Computed values

Calculations on the pyrite-type palladium(II) fluoride (110) surface with r2SCAN meta-GGA (remark: may be polar) yield a surface energy σ of 0.84 J m⁻².
Calculations on the Hf6Ge11 (110) surface in P1 with r2SCAN meta-GGA yield a surface energy σ of 1.33 J m⁻².
Calculations on the Sc5ZrN4 (11-2) surface in C2/m with r2SCAN meta-GGA yield a surface energy σ of 1.35 J m⁻².
With r2SCAN+rVV10, we obtain for the (010) surface of wurtzite-derived Mg2SbN3 in Cmc21 a surface energy σ of 1.69 J m⁻².